Relaxed structures from a DFT study of the reaction O-H* + NiCp2 → O-Ni(C5H5)* + CpH (first ligand exchange) on hydroxylated α-Al2O3(0001), with 15.3 bridging OH per nm²

They can include metastable forms and reference structures, such as a clean host or a free molecule. Learned potentials proposed many of the starting structures, and made any amorphous part.

A slab (Al49C10H31NiO84, net moment 2 μB), relaxed in r2SCAN+rVV10 with the first 35 atoms held:
175
Lattice="12.5758 0 0 -6.2879 10.891 0 0 0 25" pbc="T T F"
Al 0.001 0 6
Al 8.085 1.556 6
Al 3.594 3.112 6
Al -0.897 4.668 6
Al 7.187 6.224 6
Al 2.696 7.78 6
Al -1.796 9.335 6
O 11.002 0.59 6.137
O 1.299 1.069 6.137
O 3.871 1.453 6.137
O 6.511 2.146 6.137
O 9.383 2.625 6.137
O -0.621 3.009 6.137
O 2.019 3.702 6.137
O 4.892 4.181 6.137
O 7.464 4.565 6.137
O -2.472 5.258 6.137
O 0.401 5.737 6.137
O 2.972 6.121 6.137
O 5.612 6.814 6.137
O -4.091 7.293 6.137
O -1.519 7.677 6.137
O 1.121 8.369 6.137
O 3.994 8.848 6.137
O 6.565 9.233 6.137
O -3.37 9.925 6.137
O -0.498 10.404 6.137
O 2.074 10.789 6.137
Al 5.391 1.038 7.002
Al 0.899 2.594 7.002
Al 8.984 4.149 7.002
Al 4.492 5.705 7.002
Al 0.001 7.261 7.002
Al -4.491 8.817 7.002
Al 3.594 10.373 7.002
Al 2.696 0.519 7.281
Al 10.78 2.075 7.281
Al 6.289 3.631 7.281
Al 1.797 5.187 7.28
Al -2.694 6.743 7.281
Al 5.39 8.299 7.281
Al 0.899 9.855 7.281
O 4.275 0.065 8.281
O 6.789 0.559 8.278
O 9.598 0.933 8.28
O -0.216 1.621 8.282
O 2.297 2.115 8.277
O 5.106 2.488 8.278
O 7.868 3.177 8.281
O 10.382 3.671 8.278
O 0.614 4.045 8.278
O 3.376 4.733 8.28
O 5.891 5.228 8.278
O 8.699 5.6 8.279
O -1.115 6.289 8.28
O 1.399 6.783 8.277
O 4.209 7.157 8.277
O 6.97 7.845 8.281
O -3.093 8.339 8.278
O -0.284 8.712 8.279
O 2.479 9.401 8.28
O 4.992 9.895 8.278
O -4.775 10.268 8.279
Al 3.594 3.11 9.148
Al -0.897 4.667 9.149
Al 2.697 7.779 9.148
Al 8.085 1.555 9.152
Al 7.188 6.222 9.152
Al -1.796 9.334 9.151
Al -6.287 10.889 9.152
Al 5.388 1.038 9.612
Al 0.895 2.593 9.611
Al 8.98 4.15 9.612
Al 4.49 5.705 9.61
Al -0.002 7.264 9.61
Al -4.494 8.819 9.611
Al 3.59 10.375 9.612
O 8.36 0.121 10.466
O 11.186 0.479 10.47
O 1.112 0.965 10.468
O 3.868 1.676 10.463
O 6.694 2.034 10.468
O 9.197 2.521 10.467
O -0.621 3.234 10.467
O 2.198 3.587 10.467
O 4.708 4.074 10.46
O 7.461 4.789 10.465
O -2.289 5.146 10.467
O 0.214 5.633 10.463
O 2.972 6.348 10.458
O 5.794 6.701 10.472
O 8.297 7.188 10.466
O -1.522 7.9 10.462
O 1.304 8.259 10.468
O 3.809 8.745 10.465
O 6.563 9.457 10.464
O -3.187 9.814 10.468
O -0.685 10.298 10.466
Al 2.696 0.518 11.389
Al 10.78 2.075 11.39
Al 6.289 3.629 11.39
Al 1.798 5.187 11.384
Al -2.697 6.742 11.386
Al 5.393 8.299 11.389
Al 0.898 9.853 11.392
Al 12.554 0.023 11.724
Al 8.062 1.576 11.724
Al 3.573 3.129 11.715
Al -0.919 4.687 11.717
Al 7.164 6.243 11.725
Al 2.676 7.798 11.714
Al -1.819 9.356 11.723
O 6.932 0.445 12.604
O 9.604 1.1 12.57
O -0.423 1.544 12.631
O 2.451 2.004 12.619
O 5.11 2.662 12.572
O 7.662 3.098 12.628
O -2.043 3.559 12.613
O 0.617 4.226 12.588
O 3.178 4.662 12.591
O 6.04 5.112 12.614
H 3.927 5.28 12.604
O 8.707 5.769 12.569
O -1.314 6.216 12.619
O 1.553 6.668 12.603
H -0.57 6.843 12.604
O 4.213 7.33 12.576
O 6.765 7.766 12.628
O -2.944 8.224 12.609
H 7.521 8.379 12.648
O -0.279 8.879 12.57
O 2.278 9.321 12.625
O 5.145 9.779 12.615
H 3.026 9.943 12.646
O -4.768 10.438 12.569
O -2.22 10.878 12.627
H 4.822 0.6 12.652
H 0.329 2.158 12.663
H 8.415 3.712 12.651
H 2.859 1.711 13.438
H -1.64 3.272 13.436
H 6.433 4.819 13.44
H 1.926 6.396 13.448
H -2.557 7.951 13.444
H 5.551 9.493 13.436
H 7.29 0.175 13.453
H 9.767 1.36 13.476
H 5.256 2.926 13.481
H 0.74 4.567 13.475
H 8.868 6.031 13.475
H 4.345 7.635 13.474
H -0.135 9.108 13.489
H -4.594 10.687 13.476
H 1.731 8.366 14.66
H 2.362 3.827 14.76
H 4.304 5.654 14.762
H -0.256 6.541 14.751
C 2.773 4.292 15.644
C 3.812 5.265 15.642
C 0.249 6.974 15.603
C 1.295 7.942 15.556
Ni 2.03 6.139 16.537
C 1.661 8.251 16.895
C 2.407 4.047 16.994
C 4.086 5.617 16.991
C -0.022 6.69 16.969
H 2.436 8.94 17.194
H 1.637 3.368 17.327
H -0.753 5.985 17.337
H 4.813 6.342 17.323
C 3.217 4.864 17.827
C 0.849 7.48 17.767
H 0.899 7.477 18.845
H 3.167 4.921 18.904

A slab (Al49C10H31NiO84, net moment 2 μB), relaxed in r2SCAN+rVV10 with the first 35 atoms held:
175
Lattice="12.5758 0 0 -6.2879 10.891 0 0 0 25" pbc="T T F"
Al 0.001 0 6
Al 8.085 1.556 6
Al 3.594 3.112 6
Al -0.897 4.668 6
Al 7.187 6.224 6
Al 2.696 7.78 6
Al -1.796 9.335 6
O 11.002 0.59 6.137
O 1.299 1.069 6.137
O 3.871 1.453 6.137
O 6.511 2.146 6.137
O 9.383 2.625 6.137
O -0.621 3.009 6.137
O 2.019 3.702 6.137
O 4.892 4.181 6.137
O 7.464 4.565 6.137
O -2.472 5.258 6.137
O 0.401 5.737 6.137
O 2.972 6.121 6.137
O 5.612 6.814 6.137
O -4.091 7.293 6.137
O -1.519 7.677 6.137
O 1.121 8.369 6.137
O 3.994 8.848 6.137
O 6.565 9.233 6.137
O -3.37 9.925 6.137
O -0.498 10.404 6.137
O 2.074 10.789 6.137
Al 5.391 1.038 7.002
Al 0.899 2.594 7.002
Al 8.984 4.149 7.002
Al 4.492 5.705 7.002
Al 0.001 7.261 7.002
Al -4.491 8.817 7.002
Al 3.594 10.373 7.002
Al 2.696 0.519 7.281
Al 10.78 2.075 7.281
Al 6.289 3.631 7.281
Al 1.797 5.187 7.28
Al -2.694 6.743 7.281
Al 5.391 8.299 7.281
Al 0.899 9.854 7.281
O 4.276 0.065 8.281
O 6.789 0.559 8.279
O 9.598 0.933 8.28
O -0.216 1.621 8.282
O 2.297 2.114 8.277
O 5.106 2.488 8.277
O 7.869 3.177 8.281
O 10.382 3.671 8.278
O 0.614 4.044 8.278
O 3.377 4.733 8.279
O 5.891 5.227 8.278
O 8.699 5.6 8.279
O -1.114 6.289 8.28
O 1.399 6.783 8.277
O 4.209 7.157 8.277
O 6.97 7.845 8.281
O -3.093 8.338 8.278
O -0.284 8.712 8.279
O 2.479 9.401 8.28
O 4.992 9.895 8.278
O -4.775 10.268 8.279
Al 3.595 3.11 9.148
Al -0.897 4.667 9.149
Al 2.697 7.778 9.147
Al 8.086 1.554 9.153
Al 7.188 6.222 9.152
Al -1.796 9.334 9.151
Al -6.287 10.889 9.152
Al 5.388 1.037 9.612
Al 0.895 2.593 9.611
Al 8.98 4.149 9.612
Al 4.491 5.705 9.609
Al -0.002 7.263 9.61
Al -4.494 8.818 9.612
Al 3.591 10.375 9.612
O 8.36 0.12 10.465
O 11.186 0.478 10.47
O 1.113 0.965 10.467
O 3.868 1.676 10.462
O 6.694 2.033 10.469
O 9.197 2.52 10.467
O -0.621 3.233 10.466
O 2.199 3.586 10.466
O 4.708 4.073 10.46
O 7.462 4.789 10.465
O -2.288 5.145 10.467
O 0.214 5.632 10.463
O 2.972 6.346 10.457
O 5.794 6.7 10.472
O 8.297 7.188 10.466
O -1.522 7.899 10.463
O 1.305 8.259 10.467
O 3.81 8.744 10.465
O 6.564 9.457 10.465
O -3.187 9.813 10.468
O -0.684 10.298 10.467
Al 2.696 0.517 11.387
Al 10.781 2.074 11.39
Al 6.289 3.628 11.39
Al 1.798 5.185 11.383
Al -2.696 6.741 11.387
Al 5.393 8.298 11.389
Al 0.898 9.853 11.391
Al 12.555 0.022 11.724
Al 8.062 1.575 11.725
Al 3.574 3.128 11.715
Al -0.918 4.687 11.718
Al 7.165 6.243 11.725
Al 2.676 7.797 11.712
Al -1.819 9.355 11.723
O 6.933 0.443 12.605
O 9.604 1.099 12.569
O -0.423 1.543 12.631
O 2.453 2.002 12.619
O 5.111 2.661 12.572
O 7.663 3.097 12.628
O -2.043 3.558 12.612
O 0.619 4.223 12.585
O 3.177 4.661 12.593
O 6.041 5.111 12.615
H 3.927 5.279 12.604
O 8.708 5.768 12.57
O -1.314 6.215 12.621
O 1.554 6.667 12.602
H -0.569 6.842 12.609
O 4.213 7.328 12.575
O 6.766 7.766 12.629
O -2.944 8.223 12.609
H 7.52 8.379 12.649
O -0.278 8.878 12.571
O 2.279 9.32 12.623
O 5.145 9.779 12.614
H 3.028 9.941 12.644
O -4.767 10.438 12.57
O -2.219 10.878 12.626
H 4.824 0.599 12.651
H 0.33 2.158 12.662
H 8.416 3.711 12.651
H 2.871 1.7 13.43
H -1.643 3.272 13.437
H 6.438 4.816 13.439
H 1.929 6.393 13.445
H -2.558 7.951 13.445
H 5.55 9.492 13.436
H 7.29 0.173 13.454
H 9.769 1.356 13.476
H 5.257 2.926 13.48
H 0.751 4.554 13.475
H 8.869 6.029 13.476
H 4.345 7.632 13.474
H -0.132 9.106 13.49
H -4.598 10.697 13.475
H 1.776 8.369 14.649
H 4.35 5.647 14.728
H 2.41 3.822 14.803
H -0.196 6.531 14.775
C 3.878 5.275 15.626
C 0.315 6.973 15.619
C 1.354 7.948 15.553
C 2.841 4.302 15.669
Ni 2.11 6.161 16.541
C 1.732 8.269 16.885
C 2.502 4.085 17.032
C 4.178 5.657 16.961
C 0.059 6.697 16.99
H 2.507 8.964 17.173
H 4.91 6.391 17.262
H 1.738 3.415 17.397
H -0.661 5.989 17.37
C 3.329 4.921 17.831
C 0.933 7.5 17.772
H 0.997 7.503 18.85
H 3.299 5.001 18.906

A slab (Al49C10H31NiO84, net moment 2 μB), relaxed in r2SCAN+rVV10 with the first 35 atoms held:
175
Lattice="12.5758 0 0 -6.2879 10.891 0 0 0 25" pbc="T T F"
Al 0.001 0 6
Al 8.085 1.556 6
Al 3.594 3.112 6
Al -0.897 4.668 6
Al 7.187 6.224 6
Al 2.696 7.78 6
Al -1.796 9.335 6
O 11.002 0.59 6.137
O 1.299 1.069 6.137
O 3.871 1.453 6.137
O 6.511 2.146 6.137
O 9.383 2.625 6.137
O -0.621 3.009 6.137
O 2.019 3.702 6.137
O 4.892 4.181 6.137
O 7.464 4.565 6.137
O -2.472 5.258 6.137
O 0.401 5.737 6.137
O 2.972 6.121 6.137
O 5.612 6.814 6.137
O -4.091 7.293 6.137
O -1.519 7.677 6.137
O 1.121 8.369 6.137
O 3.994 8.848 6.137
O 6.565 9.233 6.137
O -3.37 9.925 6.137
O -0.498 10.404 6.137
O 2.074 10.789 6.137
Al 5.391 1.038 7.002
Al 0.899 2.594 7.002
Al 8.984 4.149 7.002
Al 4.492 5.705 7.002
Al 0.001 7.261 7.002
Al -4.491 8.817 7.002
Al 3.594 10.373 7.002
Al 2.695 0.519 7.281
Al 10.78 2.075 7.281
Al 6.289 3.631 7.281
Al 1.797 5.187 7.281
Al -2.694 6.743 7.281
Al 5.39 8.299 7.281
Al 0.899 9.854 7.28
O 4.275 0.065 8.281
O 6.789 0.559 8.278
O 9.597 0.933 8.279
O -0.216 1.621 8.28
O 2.297 2.115 8.278
O 5.106 2.489 8.279
O 7.868 3.177 8.281
O 10.381 3.671 8.277
O 0.615 4.045 8.278
O 3.377 4.733 8.281
O 5.891 5.226 8.278
O 8.699 5.6 8.279
O -1.114 6.289 8.28
O 1.399 6.783 8.278
O 4.208 7.156 8.279
O 6.97 7.845 8.281
O -3.092 8.338 8.278
O -0.283 8.712 8.279
O 2.478 9.401 8.279
O 4.992 9.894 8.277
O -4.775 10.268 8.279
Al -0.897 4.665 9.149
Al 2.697 7.779 9.149
Al 0.001 -0.001 9.151
Al 8.086 1.555 9.151
Al 3.594 3.11 9.151
Al 7.187 6.222 9.151
Al -1.795 9.333 9.151
Al 5.387 1.038 9.611
Al 0.895 2.595 9.612
Al 8.98 4.15 9.611
Al 4.489 5.705 9.611
Al -0.002 7.26 9.611
Al -4.494 8.818 9.612
Al 3.591 10.374 9.61
O 8.36 0.12 10.464
O 11.185 0.478 10.466
O 1.112 0.965 10.466
O 3.869 1.676 10.465
O 6.694 2.033 10.468
O 9.196 2.52 10.466
O -0.628 3.232 10.457
O 2.205 3.589 10.468
O 4.707 4.076 10.467
O 7.462 4.788 10.465
O -2.29 5.147 10.467
O 0.213 5.632 10.465
O 2.97 6.342 10.464
O 5.796 6.699 10.468
O 8.298 7.188 10.466
O -1.52 7.9 10.464
O 1.304 8.256 10.468
O 3.806 8.744 10.461
O 6.563 9.457 10.463
O -3.187 9.813 10.469
O -0.684 10.299 10.467
Al 2.694 0.518 11.388
Al 10.78 2.073 11.387
Al 6.291 3.63 11.386
Al 1.796 5.184 11.393
Al -2.695 6.742 11.387
Al 5.391 8.297 11.384
Al 0.9 9.852 11.385
Al 12.552 0.02 11.723
Al 8.063 1.576 11.723
Al 3.574 3.13 11.72
Al -0.923 4.686 11.717
Al 7.164 6.245 11.723
Al 2.675 7.794 11.716
Al -1.819 9.356 11.722
O 0.617 4.204 12.549
O 6.94 0.441 12.611
H 4.824 0.601 12.648
O 9.604 1.099 12.568
O -0.426 1.541 12.625
O 2.451 2 12.618
O 5.115 2.655 12.569
O 7.664 3.098 12.628
O -2.046 3.557 12.609
H 8.421 3.708 12.648
O 3.173 4.649 12.629
O 6.046 5.109 12.621
O 8.706 5.769 12.57
O -1.316 6.21 12.628
O 1.554 6.665 12.613
H -0.564 6.829 12.631
O 4.218 7.328 12.562
O 6.762 7.766 12.625
O -2.941 8.222 12.611
O -0.276 8.878 12.57
O 2.277 9.319 12.627
O 5.137 9.779 12.607
H 3.03 9.935 12.642
O -4.769 10.437 12.569
O -2.218 10.877 12.629
H 0.325 2.158 12.651
H 3.92 5.27 12.657
H 7.512 8.383 12.654
H 7.34 0.16 13.438
H 2.857 1.696 13.433
H -1.66 3.283 13.444
H 6.474 4.807 13.427
H -2.544 7.937 13.437
H 5.509 9.506 13.449
H 9.78 1.353 13.473
H 5.282 2.922 13.472
H 0.752 4.404 13.474
H 8.867 6.034 13.475
H 1.927 6.39 13.456
H 4.384 7.636 13.452
H -0.118 9.15 13.474
H -4.612 10.696 13.476
H 2.744 8.3 14.741
H 2.167 4.061 14.813
H 0.123 5.86 14.864
H 4.673 6.395 15.007
C 1.652 4.429 15.691
C 0.597 5.391 15.717
C 3.157 7.915 15.666
C 4.176 6.927 15.807
Ni 2.349 6.199 16.7
C 1.969 4.099 17.036
C 2.752 8.309 16.971
C 0.276 5.65 17.076
C 4.397 6.72 17.195
H 1.987 9.033 17.204
H 2.739 3.412 17.352
H -0.471 6.347 17.426
H 5.094 6.019 17.627
C 1.123 4.855 17.89
C 3.515 7.57 17.914
H 1.134 4.84 18.969
H 3.429 7.632 18.988

A slab (Al49C10H31NiO84, net moment 2 μB), relaxed in r2SCAN+rVV10 with the first 35 atoms held:
175
Lattice="12.5758 0 0 -6.2879 10.891 0 0 0 25" pbc="T T F"
Al 0.001 0 6
Al 8.085 1.556 6
Al 3.594 3.112 6
Al -0.897 4.668 6
Al 7.187 6.224 6
Al 2.696 7.78 6
Al -1.796 9.335 6
O 11.002 0.59 6.137
O 1.299 1.069 6.137
O 3.871 1.453 6.137
O 6.511 2.146 6.137
O 9.383 2.625 6.137
O -0.621 3.009 6.137
O 2.019 3.702 6.137
O 4.892 4.181 6.137
O 7.464 4.565 6.137
O -2.472 5.258 6.137
O 0.401 5.737 6.137
O 2.972 6.121 6.137
O 5.612 6.814 6.137
O -4.091 7.293 6.137
O -1.519 7.677 6.137
O 1.121 8.369 6.137
O 3.994 8.848 6.137
O 6.565 9.233 6.137
O -3.37 9.925 6.137
O -0.498 10.404 6.137
O 2.074 10.788 6.137
Al 5.39 1.038 7.002
Al 0.899 2.594 7.002
Al 8.984 4.149 7.002
Al 4.492 5.705 7.002
Al 0.001 7.261 7.002
Al -4.49 8.817 7.002
Al 3.594 10.373 7.002
Al 2.695 0.519 7.281
Al 10.78 2.075 7.281
Al 6.289 3.631 7.281
Al 1.797 5.187 7.281
Al -2.694 6.743 7.281
Al 5.39 8.298 7.281
Al 0.899 9.854 7.281
O 4.275 0.065 8.281
O 6.789 0.56 8.278
O 9.598 0.933 8.279
O -0.216 1.621 8.281
O 2.297 2.115 8.277
O 5.106 2.489 8.277
O 7.868 3.177 8.281
O 10.382 3.671 8.278
O 0.614 4.045 8.279
O 3.376 4.733 8.28
O 5.891 5.227 8.278
O 8.699 5.6 8.279
O -1.115 6.289 8.28
O 1.399 6.783 8.278
O 4.208 7.156 8.279
O 6.97 7.844 8.282
O -3.092 8.338 8.278
O -0.284 8.712 8.279
O 2.479 9.401 8.281
O 4.992 9.894 8.279
O -4.775 10.268 8.279
Al 8.086 1.554 9.15
Al 3.594 3.111 9.147
Al -0.897 4.667 9.151
Al 7.188 6.221 9.153
Al 2.696 7.778 9.152
Al -1.795 9.334 9.151
Al -6.287 10.889 9.152
Al 5.389 1.038 9.61
Al 0.894 2.594 9.61
Al 8.98 4.15 9.612
Al 4.489 5.707 9.611
Al -0.002 7.263 9.611
Al -4.494 8.817 9.612
Al 3.591 10.373 9.613
O 8.359 0.121 10.462
O 11.187 0.478 10.469
O 1.112 0.965 10.467
O 3.869 1.676 10.461
O 6.693 2.035 10.469
O 9.198 2.519 10.465
O -0.622 3.233 10.466
O 2.199 3.587 10.467
O 4.707 4.075 10.461
O 7.462 4.789 10.465
O -2.289 5.145 10.468
O 0.213 5.632 10.465
O 2.969 6.346 10.461
O 5.795 6.7 10.473
O 8.299 7.188 10.467
O -1.521 7.9 10.463
O 1.304 8.258 10.467
O 3.808 8.744 10.467
O 6.564 9.456 10.466
O -3.188 9.813 10.468
O -0.684 10.298 10.465
Al 2.694 0.518 11.383
Al 10.781 2.073 11.39
Al 6.287 3.63 11.389
Al 1.795 5.186 11.385
Al -2.692 6.741 11.388
Al 5.391 8.297 11.391
Al 0.9 9.852 11.391
Al 12.555 0.02 11.723
Al 8.066 1.572 11.718
Al 3.572 3.131 11.713
Al -0.921 4.687 11.722
Al 7.166 6.245 11.726
Al 2.672 7.8 11.723
Al -1.817 9.354 11.721
O 6.931 0.449 12.598
H 4.834 0.607 12.603
O 9.604 1.097 12.566
O -0.423 1.541 12.63
O 2.458 2 12.621
O 5.108 2.67 12.577
O 7.673 3.1 12.621
O -2.047 3.555 12.609
H 8.43 3.711 12.637
O 0.618 4.216 12.58
O 3.173 4.661 12.599
O 6.05 5.109 12.62
H 3.916 5.287 12.611
O 8.709 5.768 12.569
O -1.32 6.209 12.627
O 1.548 6.667 12.611
H -0.566 6.824 12.649
O 4.212 7.322 12.574
O 6.765 7.766 12.63
O -2.941 8.225 12.612
O -0.277 8.881 12.57
O 2.269 9.321 12.626
O 5.143 9.778 12.612
O -4.766 10.44 12.572
O -2.21 10.885 12.618
H 0.327 2.159 12.66
H 7.517 8.381 12.654
H 3.017 9.941 12.655
H 2.891 1.695 13.424
H -1.659 3.272 13.44
H 6.46 4.802 13.433
H 1.937 6.393 13.446
H -2.544 7.939 13.438
H 5.535 9.496 13.441
H 7.267 0.19 13.46
H 9.771 1.328 13.479
H 5.209 2.943 13.491
H 0.754 4.529 13.475
H 8.877 6.025 13.475
H 4.36 7.598 13.479
H -0.097 9.118 13.479
H -4.613 10.722 13.474
H 6.982 2.341 14.635
H 4.919 0.605 14.772
H 2.587 3.509 14.774
H 4.619 5.233 14.763
C 6.523 1.965 15.542
C 5.435 1.046 15.613
C 4.179 4.794 15.646
C 3.094 3.873 15.655
Ni 4.843 2.922 16.546
C 6.895 2.3 16.872
C 5.145 0.817 16.986
C 2.815 3.54 17.008
C 4.568 5.026 16.992
H 7.679 2.987 17.155
H 2.055 2.854 17.348
H 5.373 5.666 17.319
H 4.363 0.18 17.37
C 6.048 1.59 17.763
C 3.723 4.254 17.834
H 6.071 1.645 18.841
H 3.776 4.203 18.911

A slab (Al49C5H25NiO84), relaxed in r2SCAN+rVV10 with the first 35 atoms held:
164
Lattice="12.5758 0 0 -6.2879 10.891 0 0 0 25" pbc="T T F"
Al 0.001 0 6
Al 8.085 1.556 6
Al 3.594 3.112 6
Al -0.897 4.668 6
Al 7.187 6.224 6
Al 2.696 7.78 6
Al -1.796 9.335 6
O 11.002 0.59 6.137
O 1.299 1.069 6.137
O 3.871 1.453 6.137
O 6.511 2.146 6.137
O 9.383 2.625 6.137
O -0.621 3.009 6.137
O 2.019 3.702 6.137
O 4.892 4.181 6.137
O 7.464 4.565 6.137
O -2.472 5.258 6.137
O 0.401 5.737 6.137
O 2.972 6.121 6.137
O 5.612 6.814 6.137
O -4.091 7.293 6.137
O -1.519 7.677 6.137
O 1.121 8.369 6.137
O 3.994 8.848 6.137
O 6.565 9.233 6.137
O -3.37 9.925 6.137
O -0.498 10.404 6.137
O 2.074 10.789 6.137
Al 5.391 1.038 7.002
Al 0.899 2.594 7.002
Al 8.984 4.149 7.002
Al 4.492 5.705 7.002
Al 0.001 7.261 7.002
Al -4.491 8.817 7.002
Al 3.594 10.373 7.002
Al 2.696 0.518 7.282
Al 10.78 2.073 7.28
Al 6.289 3.63 7.281
Al 1.797 5.188 7.279
Al -2.695 6.744 7.279
Al 5.391 8.299 7.281
Al 0.899 9.855 7.281
O 4.274 0.069 8.283
O 6.787 0.561 8.278
O 9.6 0.932 8.278
O -0.212 1.618 8.28
O 2.297 2.119 8.285
O 5.106 2.493 8.283
O 7.868 3.176 8.281
O 10.38 3.668 8.274
O 0.616 4.043 8.28
O 3.377 4.731 8.282
O 5.889 5.224 8.281
O 8.698 5.599 8.278
O -1.119 6.288 8.272
O 1.398 6.783 8.277
O 4.208 7.155 8.276
O 6.973 7.844 8.28
O -3.09 8.338 8.279
O -0.287 8.712 8.278
O 2.478 9.401 8.278
O 4.995 9.893 8.275
O -4.771 10.268 8.28
Al -0.903 4.666 9.136
Al 8.086 1.551 9.155
Al 3.596 3.113 9.153
Al 7.189 6.223 9.15
Al 2.696 7.783 9.156
Al -1.795 9.337 9.16
Al -6.284 10.885 9.151
Al 5.389 1.038 9.616
Al 0.898 2.59 9.614
Al 8.974 4.143 9.61
Al 4.491 5.712 9.605
Al -0.004 7.268 9.602
Al -4.483 8.814 9.614
Al 3.591 10.369 9.611
O 0.186 5.625 10.439
O 8.361 0.126 10.457
O 11.193 0.468 10.465
O 1.124 0.964 10.473
O 3.866 1.685 10.467
O 6.691 2.041 10.469
O 9.194 2.516 10.467
O -0.633 3.215 10.452
O 2.2 3.605 10.49
O 4.689 4.09 10.49
O 7.459 4.788 10.466
O -2.297 5.134 10.466
O 2.969 6.339 10.451
O 5.802 6.703 10.462
O 8.309 7.184 10.47
O -1.515 7.884 10.468
O 1.301 8.26 10.464
O 3.808 8.738 10.457
O 6.572 9.455 10.462
O -3.176 9.8 10.474
O -0.683 10.297 10.463
Al 1.749 5.229 11.346
Al 2.715 0.503 11.389
Al 10.775 2.046 11.385
Al 6.29 3.632 11.39
Al -2.678 6.73 11.394
Al 5.391 8.3 11.379
Al 0.909 9.873 11.395
Al -0.007 0.015 11.724
Al 8.063 1.58 11.735
Al 3.556 3.128 11.727
Al -0.942 4.631 11.698
Al 7.175 6.25 11.719
Al 2.659 7.78 11.739
Al -1.775 9.329 11.742
O 0.62 4.184 12.536
O 4.231 7.322 12.541
O 6.917 0.467 12.583
H 4.858 0.564 12.645
O 9.604 1.081 12.559
O -0.42 1.531 12.629
O 2.462 2.003 12.639
O 5.101 2.684 12.572
O 7.656 3.106 12.632
O 10.516 3.519 12.603
O 6.032 5.128 12.605
H 4.031 5.269 12.56
O 8.712 5.764 12.574
O -1.307 6.138 12.645
O 1.532 6.646 12.598
O 6.773 7.768 12.626
O -2.897 8.196 12.627
H 7.52 8.389 12.648
O -0.232 8.977 12.632
O 2.291 9.323 12.61
O 5.15 9.777 12.605
H 3.052 9.927 12.634
O -4.752 10.429 12.569
O -2.204 10.868 12.615
H 0.324 2.156 12.654
H 8.408 3.722 12.658
O 3.216 4.729 12.668
H -0.441 6.576 12.67
H 0.196 8.136 12.832
H 7.164 0.096 13.433
H 2.891 1.688 13.439
H -1.672 3.242 13.436
H 0.71 4.484 13.448
H 6.405 4.846 13.443
H 5.53 9.48 13.434
H 9.779 1.297 13.474
H 5.305 2.868 13.487
H 8.863 6.05 13.475
H 4.374 7.525 13.466
H -2.484 7.938 13.455
H -4.584 10.678 13.478
Ni 2.347 5.819 14.069
H 1.424 8.041 15.449
H -0.051 5.795 15.621
C 1.811 7.05 15.639
C 1.023 5.848 15.723
C 3.174 6.712 15.832
C 1.908 4.768 15.896
C 3.242 5.298 15.917
H 4.008 7.397 15.866
H 1.645 3.723 15.958
H 4.145 4.713 16.006
